First-principles data

1. second transition state in the aqueous cleavage of the B-O bond of BF2-OSi(OH)3 (a cluster model of borosilicate glass) by water (helped by NH3), 3 further explicit waters, etchant at 1 mol/L, associative path; at this point: H transfer: ωB97M-V/SMD//B3LYP-D4 bond order (Wiberg) of the B–O linkage to the departing fragment 0.70, intrinsic atomic orbital (IAO) charge on the B center 1.00 e, leaving-oxygen IAO charge -0.83 e